Computed values

PtGeSe (Pca2_1)
functional: r2SCAN, with the LDA for the positron
defect-free positron lifetime τ_bulk: 168 ps

CaNi3 (R-3m)
functional: r2SCAN meta-GGA
γ (most stable face and termination): 0.91 J/m²
work function of the most stable termination of the lowest-energy surface: 2.07 eV

Cu2MoO4 (Fddd), Sn on Mo's site
functional: the study of a defect (r2SCAN, against HSE06's band edges)
energy of formation of the defect with the Fermi energy at the gap centre, in the growth limit that favours it: 2.50 eV

LaZrSbO6 (P312)
functional: r2SCAN+rVV10
shear elastic modulus: 56 GPa
modulus of elasticity: 148 GPa